Computed values

1. (001)-oriented bcc Ta surface, 8.2 Å thick film: WC (remark: doubtful: it includes the strain energy of another functional's geometry) E$_{surf}$ 2.71 J/m2 [expt.: Ta (Im-3m): mean surface energy = 2.5 J/m² (solid-vapor, at the melting point)]
2. rock-salt NpTe: MACE-MPA-0 (machine-learned potential) mean atomic volume 30.0 Å³ per atom
3. (010)-oriented monoclinic ordered In$_{0.25}$Ga$_{0.25}$Al$_{0.5}$N surface (space group C2/m), 7.5 Å thick film: DFT-r2SCAN WF 4.59 eV
4. trigonal C$_6$Nb$_2$Si$_3$W (space group P3m1), neutral Si vacancy (VSi) (site 1 of 3), 48-atom supercell, elemental reference states: r²SCAN+SOC (remark: doubtful: it includes the strain energy of another functional's geometry) defect formation energy 5.68 eV
5. (010)-oriented orthorhombic NbNiRh surface (space group Amm2), 7.2 Å thick film: DFT-PBEsol E$_{surf}$ 2.82 J/m2
6. monoclinic GeH$_3$K (space group P2$_1$/m): DFT-HSE06 lattice parameter a 4.828 Å, b-axis lattice constant 5.453 Å, c 7.001 Å, crystallographic density D$_x$ 2.197 g/cm3, mean nearest-neighbor separation 1.860 Å, cell angle beta (conventional cell) 109.7 °
7. tetragonal IrMgSn (space group P4/nmm): DFT-HSE06 calculated E$_{gap}$ 0.00 eV
8. triclinic Au$_8$Ca$_2$Sn (space group P-1), In-for-Au substitution (InAu) (site 4 of 4), 1 out of 24: DFT-r2SCAN D(E) averaged from about 0.4 eV below to about 0.4 eV above E$_F$ 0.322 states/eV per atom
9. Sr2ZnSi2O7 (space group P-421m), Sb substituting for Zn, 1 in 4: DFT-r2SCAN net μ$_{spin}$ per cell 1 Bohr magnetons, largest single-site spin moment (m$_{max}$) 0.190 Bohr magnetons
10. trigonal Al$_2$C$_2$Ti$_3$V (space group P-3m1), Ta-for-Ti substitution (Ta$_{Ti}$) (site 3 of 3), Ta doping level: 16.7%: mBEEF D(E) averaged from about 0.4 eV below to about 0.4 eV above E$_F$ 0.403 states/eV per atom
11. In8P7As (space group Pmmm), neutral As-on-In antisite (site 3 of 4), 32-atom cell, from the pure elements: r²SCAN+D3(BJ) (remark: doubtful: it includes the strain energy of another functional's geometry) defect formation energy 0.74 eV
12. orthorhombic Co$_5$Mn$_2$Ni (space group Cmmm), Zn-for-Mn substitution (ZnMn), 1 out of 8: DFT-PBEsol (remark: doubtful) D(E) averaged from about 0.4 eV below to about 0.4 eV above E$_F$ 1.328 states/eV per atom, spin polarization near E$_F$ 45.11 %, net μ$_{spin}$ per cell 0.712 Bohr magnetons, largest single-site spin moment (m$_{max}$) 2.563 Bohr magnetons